r2SCAN+rVV10 run on F-43m SiC(110) on Pnma GeS(001), fit 2 finished: work of separation = 1.51 J/m2, shortest distance across the interface = 1.98 Å, interface dipole = 1.10 eV
r2SCAN+rVV10 with HSE06 band edges run on YNi2 (100) [Fd-3m] on top of Sr3BiN (100) [Pm-3m], coincidence cell 2 (remark: this method failed a lab check: a barrier's change between two metals on one substrate) finished: barrier height ΦBn = 0.644 eV
r2SCAN run on beta-GaO(OH) (Pmn21), (010) surface finished: surface energy per unit area = 0.7 J/m2
r2SCAN with HSE06 band edges run on Pt2Si contact on SiGe (001) finished: barrier height ΦBn = 0.543 eV, barrier height ΦBp = 0.492 eV
r2SCAN+rVV10 run on HfN (100) [Fm-3m]/CuAlO2 (01-12) [R-3m] stack finished: shortest distance across the interface = 2.10 Å, interface dipole = -1.11 eV
r2SCAN+rVV10 with HSE06 band edges run on TiN (100) [Fm-3m] on top of MoSe2 (0001) [P6_3/mmc] (remark: this method failed a lab check: a barrier's change between two metals on one substrate) finished: barrier height ΦBn = 0.355 eV, barrier height ΦBp = 1.05 eV
r2SCAN run on film of LuTa on amorphous HfO2 (remark: a learned potential made the glass) finished: Φm,vac (separated metal slab) = 3.03 eV, unrelaxed Wad = 3.73 J/m2
r2SCAN+rVV10 with HSE06 band edges run on BaMg2Bi2 (10-11) [P-3m1]/SrZn2P2 (10-11) [P-3m1] heterointerface finished: valence band offset (BaMg2Bi2 relative to SrZn2P2) = 0.517 eV, conduction band offset (BaMg2Bi2 relative to SrZn2P2) = -0.358 eV
r2SCAN+rVV10 with HSE06 band edges run on Cmc21 Cs2Se3(010) on Fd-3m Si(110), fit 3 finished: valence band offset (Cs2Se3 relative to Si) = -0.693 eV, conduction band offset (Cs2Se3 relative to Si) = -0.170 eV
r2SCAN+rVV10 with HSE06 band edges run on ThO2 (111) [Fm-3m]/Si3N4 (0001) [P6_3/m] heterointerface finished: valence band offset (ThO2 relative to Si3N4) = -2.48 eV, conduction band offset (ThO2 relative to Si3N4) = -2.24 eV
r2SCAN+rVV10 run on Na (110) [Im-3m]/AlInP2 (100) [P-4m2] [zincblende (110)] stack finished: shortest distance across the interface = 2.80 Å, interface dipole = -1.77 eV
r2SCAN+rVV10 run on CuCl (110) [F-43m]/CuGaS2 (110) [I-42d] stack finished: work of separation = 0.802 J/m2, shortest distance across the interface = 2.17 Å, interface dipole = -0.143 eV
r2SCAN+rVV10 run on Ca4P2O (110) [I4/mmm]/CuGaS2 (101) [I-42d] stack finished: work of separation = 1.14 J/m2, shortest distance across the interface = 2.13 Å, interface dipole = -2.29 eV
r2SCAN with HSE06 band edges run on film of Hf3Cr on amorphous HfSiO4 (remark: a learned potential made the glass; doubtful) finished: barrier height ΦBp = 4.76 eV
r2SCAN+rVV10 run on Pm-3m RuAl(100) on I-42m Cu2HgGeS4(110) (remark: this method failed a lab check: work of separation) finished: work of separation = 3.29 J/m2
a dielectric-dependent hybrid with spin–orbit coupling run on β-In0.25Ga1.75O3/β-Al0.75In0.25GaO3, pseudomorphic on β-In0.25Ga1.75O3(001) finished: conduction band offset (β-Al0.75In0.25GaO3 relative to β-In0.25Ga1.75O3) = 0.539 eV, calculated bandgap of β-In0.25Ga1.75O3 = 4.74 eV, calculated bandgap of β-Al0.75In0.25GaO3 = 5.30 eV
r2SCAN+rVV10 run on WC (11-20) [P-6m2]/Si2N2O (100) [Cmc2_1] stack finished: shortest distance across the interface = 2.03 Å, interface dipole = -0.686 eV
r2SCAN run on film of NbTa on amorphous SiO2 (remark: a learned potential made the glass) finished: WF_eff = 4.03 eV, Φm,vac (separated metal slab) = 3.81 eV, unrelaxed Wad = 2.55 J/m2
r2SCAN+rVV10 run on CuAu (101) coating on zircon-structured HfSiO4 (101) finished: interfacial spacing d = 2.30 Å
r2SCAN run on Eu contact on Ga2AsP (110) finished: interface energy E_int = -2.34 J/m2
r2SCAN+rVV10 run on Ima2 Sr2In2O5(100) on P3121 Te(10-10) finished: work of separation = 1.26 J/m2, shortest distance across the interface = 1.95 Å, interface dipole = -0.684 eV
r2SCAN with HSE06 band edges run on Re contact on AlAs (001) (remark: this method failed a lab check: a barrier's change between two contacts on one III–V crystal; this method failed a lab check: a barrier's change between two nitrides or other such compounds on Si or Ge) finished: barrier height ΦBn = 1.07 eV, barrier height ΦBp = 0.919 eV
r2SCAN+rVV10 with HSE06 band edges run on NaMgAs (001) [P4/nmm]/Sr3As4 (010) [Fdd2] heterointerface finished: valence band offset (NaMgAs relative to Sr3As4) = 0.0270 eV, conduction band offset (NaMgAs relative to Sr3As4) = 0.652 eV
r2SCAN+rVV10 run on P-4m2 InGaSb2(100) [zincblende (110)] on Pnma GeS(001) finished: work of separation = 0.345 J/m2, shortest distance across the interface = 2.61 Å, interface dipole = -0.0432 eV